DFT results

ZnK2SiTe4 (space group I-42m, #121); r²SCAN+rVV10; E_hull: 0.0 meV per atom; E_coh: 3.03 eV per atom; density ρ: 4.56 g/cc; formation energy E_f calculated with spin–orbit coupling (SOC): -0.730 eV per atom
C12H12F6N4Si (space group P-1); r²SCAN+rVV10; energy separation ΔE to the next valence band: 0.20 eV
Rb2VO8P2 (space group P212121, #19); r²SCAN+U; absolute difference between majority- and minority-spin VBM energies: 1.43 eV; fully spin-polarised energy range at the bottom of the conduction band: 0.71 eV
WRb2F7 (space group C2/c, #15); HSE06; theoretical E_gap: 2.2 eV
SrYBi (space group I4/mmm); r²SCAN+rVV10; magnetic polarization J: 0.085 T; spin polarisation at the Fermi level: 48 %
CrTiF6 (space group I4/mmm); r²SCAN + SOC; magnetic anisotropy energy density: 0.62 MJ/m³; MCA energy: 0.48 meV per magnetic atom
Rb6OTe2 (space group P-3m1, #164); r²SCAN+rVV10; atomic volume: 36 Å^3/atom
NaCmSe2 (space group R-3m, #166); r²SCAN+rVV10; E_hull: 0.0 meV per atom; E_coh: 4.55 eV per atom; density ρ: 6.79 g/cc; net magnetic moment: 0.00 μB per formula unit; formation energy E_f calculated with spin–orbit coupling (SOC): -1.862 eV per atom
CuRhTi4 (space group P4/mmm, #123); r2SCAN; shear modulus: 70.4 GPa; E: 183 GPa; Poisson coefficient: 0.30; density ρ: 6.48 g/cc; inverse volume compressibility: 150 GPa; universal anisotropy: 0.54
Sn2MnSe3 (space group Pnma, #62); r²SCAN+rVV10; average Bader volume per Mn atom: 14.3 Å³; average Bader volume per Sn atom: 25.8 Å³; average Bader volume per Se atom: 31.8 Å³
GaAu2Ba (space group Pmmn, #59); r2SCAN; average QTAIM charge of Ba: 1.34 e; average QTAIM charge of Au: -0.82 e; average QTAIM charge of Ga: 0.29 e
Ir2GaBa4O10 (space group Cmc21, #36); r²SCAN shifted to the HSE06 gap; theoretical offset of the absorption onset above the band gap: 0.01 eV; direct optical absorption onset E_onset at 10 μm⁻¹: 1.43 eV; α_dir(589 nm): 12 per μm; theoretical maximum power conversion efficiency of a 0.5 μm thick solar cell from direct absorption: 31.0 %